Computed values

Q: What does HSE06 give for C18H18N4O6 (P1, #1)?
A: The calculated lowest direct bandgap is 2.50 eV and the calculated E_g (with SOC) is 2.50 eV.

Task: estimate the r2SCAN result for Ni3IrGe2 (Pmc2_1, #26).
Answer: electronic DOS at the Fermi energy 0.30 per eV per atom

Q: What does r2SCAN+rVV10 give for C7H17NO7S (P-1, #2)?
A: The conduction-band effective mass is 1.00 m_0.

Q: What does r2SCAN+rVV10 shifted to the HSE06 gap give for C30H22Cl4CuN8O4 (P-1, #2)?
A: The calculated absorption onset energy minus bandgap is 0.47 eV, the direct-transition absorption onset at α = 10 × 10⁴ cm⁻¹ is 3.31 eV, the optical absorption coefficient for vertical transitions at a wavelength of 589 nm is 0.00 per μm and the maximum theoretical PV efficiency for a 0.5-micrometer-thick absorber (direct absorption only) is 4.5 %.